DFT results

SevenNet-l3i5+D3(BJ) (machine-learned potential) predicts that chalcopyrite MgSiAs2 ((001) plane strained biaxially by -3%) (remark: without LO-TO splitting) has a highest zone-center phonon frequency of 383 cm-1.